DFT results

Q: What does B3LYP-D4/C-PCM give for transition state 3 for the OH⁻-mediated scission of the Si–Si bond in Si(OH)3–SiH2SiH3 (model cluster for Si) in water (3 further explicit waters, etchant at 1 mol/L, associative path; at this point: H transfer)?
A: The d(Si–Si) for the bond to the leaving group is 4.055 Å and the magnitude of the imaginary vibrational frequency is 1082 cm-1.

Task: estimate the r²SCAN+rVV10 with HSE06 band edges result for interstitial Au in rhombohedral Bi2Te3 in R-3m (remark: a charge may not be stable; a lower state may be missing; a further charge may be stable; this method missed its lab check).
Answer: highest thermodynamically stable charge state 1 e and lowest stable charge state q -1 e

Task: estimate the HSE result for one N atom replacing one O atom in amorphous Ga-Zn oxide (Ga:Zn atomic ratio 1:1) (mean over 3 sites with 1 Ga + 3 Zn around the replaced O) (remark: a learned potential made the glass; not checked against measurements, and a related check on crystals missed).
Answer: reaction energy ΔE for V_O (charge 0) + ½N2 → filled site (charge -1) with EF at the conduction band minimum (negative if favourable) -0.36 eV and reaction energy ΔE for V_O (charge +2) + ½N2 → filled site (charge -1) with EF at the conduction band minimum (negative if favourable) -1.42 eV

Q: What does PBEsol ΔSCF on r²SCAN+rVV10 geometries give for an S atom (bonded to O and Al of the surface) of adsorbed atomic S on bare α-Al2O3(0001) (coverage 0.73 per nm²) (remark: its lab check passed, but had no case like this; less sure, as electrons probably drifted into a level that the hole pulls down)?
A: The S 2p3/2 binding energy (referenced to the vacuum level of the adsorbate-free surface, calibrated to one measured line) is 167.71 eV.

Task: estimate the r²SCAN+rVV10 on rev-vdW-DF2 geometries result for an ordered monolayer of the carboxylic acid C12H24O2 (R-COOH → RCOO* + ½ H2, R = undecyl) on (111) face of bare iridium (remark: this kind of calculation missed its lab check).
Answer: surface density that minimises the energy per adsorbed molecule (3.93, 4.49 and 5.24 compared) 4.49 molecules/nm²

Q: What does HSE06 + transition-state theory with r²SCAN prefactors give for one F atom replacing one O atom in amorphous In-Ga oxide (In:Ga atomic ratio 2:1) (mean over sites) (remark: a learned potential made the glass; not checked against measurements; a lower hop is often missed; one hop doesn't show how mobile it is)?
A: The log10 of the lowest-barrier F jump rate, s⁻¹, charge state +1, T = 100 °C is -5.7, the log10 of the lowest-barrier F jump rate, s⁻¹, charge state +1, T = 250 °C is -0.3 and the log10 of the lowest-barrier F jump rate, s⁻¹, charge state +1, T = 400 °C is 2.8.

Q: What does RPBE//rev-vdW-DF2 give for Ni(CO)4* on Al/Ni-terminated NiAl(110) precovered with 2.1 CH3CH(CH2)CH3/nm² (0.94 nm² cell) (remark: the same calculation in rev-vdW-DF2 missed its lab check on clean surfaces; an adsorbed state may be short-lived)?
A: The adsorbate binding energy (negative = attractive) is 0.58 eV and the adsorption energy difference from the bare surface (positive if weaker) is 0.98 eV.

Task: estimate the harmonic transition-state theory on RPBE//rev-vdW-DF2 result for the elementary step Hf(NH3)Br2* → Hf(NH3)Br* + Br* at the Hf/N-terminated (100) surface of HfN (remark: a lower minimum than the products' lies just after the saddle).
Answer: common logarithm of the rate constant of the back reaction in s⁻¹ per site, at 300 °C and unit coverages 9.9